## pristine W(110) compared to a-SiO₂ with a surface OH density of 4.1 per nm², initial uptake of HfCl4 after the inhibitor 1,3-dimethylimidazol-2-ylidene (100 Pa; a full layer wherever it stays), gas-phase precursor at a pressure of 10 Pa
transition-state theory on optB88-vdW//r²SCAN+rVV10 (no better than guessing on published processes) results
remark: r2SCAN+rVV10 missed its lab check on sticking probabilities; first steps on ideal surfaces, not a film's selectivity; one patch of a glass that a learned potential made; the limits are for a further step that takes 1 s or no time; the slab has a lower form; this approach missed its lab check on selectivity; uptake on SiO2 may be too high; uptake on W(110) is rough
lower limit of log10 of the uptake-rate ratio W(110)/SiO₂ at 150 °C: -15.5
lower limit of log10 of the uptake-rate ratio W(110)/SiO₂ at 250 °C: -15.9
lower limit of log10 of the uptake-rate ratio W(110)/SiO₂ at 350 °C: -16.2
log10(uptake rate on W(110) / uptake rate on SiO₂) at 150 °C, upper limit: -5.6
log10(uptake rate on W(110) / uptake rate on SiO₂) at 250 °C, upper limit: -5.4
log10(uptake rate on W(110) / uptake rate on SiO₂) at 350 °C, upper limit: -5.2